Q: What does PBE give for Zn5Ni8B4 [Cmmm]?
A: The net moment is 0.00 μB per atom.

Q: What does PET-OMAD-S (machine-learned potential) give for AlGa2LuO6 [Cm]?
A: The volume is 11.4 Å³ per atom.

Task: estimate the SevenNet-0 (machine-learned potential) result for Y4LaAs5 [R-3m].
Answer: volume 25.8 Å³ per atom

Q: What does PBEsol give for TaSi4C5 [P3m1] (-0.75% biaxial strain in the (0001) plane)?
A: The density of states within about 0.2 eV of the Fermi level is 0.298 states/eV per atom, the energy relative to the unstrained cell is 2.185 meV/atom and the mean in-plane stress, positive in tension is -3.988 GPa.

Task: estimate the PET-MAD-S 1.6 (machine-learned potential) result for Mg2SSe [P3m1] (remark: without LO-TO splitting).
Answer: top optical phonon 372 cm⁻¹

Task: estimate the r2SCAN+D4 result for AlIn3N4 [Pm] (biaxially strained by -1.5% in the (100) plane).
Answer: hole mass (harmonic mean over directions) 0.279 m_e

Task: estimate the rev-vdW-DF2 result for Ta2Si4C5 [R-3m] (remark: doubtful: it includes the strain energy of another functional's geometry).
Answer: energy of formation -0.07 eV per atom

Q: What does PBE+U give for Pb2SnTiO6 [Fm-3m] (at 1.5 GPa)?
A: The calculated band gap is 2.66 eV.

Q: What does LDA give for TiO2(B) [C2/m] (-3% uniaxial strain along [010])?
A: The calculated smallest direct gap is 2.942 eV.
In experiments on unstrained TiO2 (anatase, I41/amd), the smallest direct gap is 3.5 eV.

Task: estimate the PBEsol result for AlScO3 [R3c] (biaxially strained by +0.8% in the (0001) plane).
Answer: lattice constant a 5.107 Å, lattice constant c 13.09 Å, density 4.042 g/cm³, mean distance to the nearest neighbour 1.922 Å, shortest distance from O to its first shell of neighbours 1.886 Å and longest distance from O to its first shell of neighbours 2.196 Å
As measured, unstrained AlScO3 (perovskite, Pnma) has a density of 4.28 g/cm³.

Q: What does LAK give for MoWTa2Se8 [P3m1] (+1.5% strain applied along the [11-20] axis)?
A: The density of states within about 0.4 eV of the Fermi level is 0.320 states/eV per atom.

Q: What does PBE give for NiCo2Si6 [P-3m1] (biaxially strained by -3.6% in the (0001) plane)?
A: The volume is 12.5 Å³ per atom.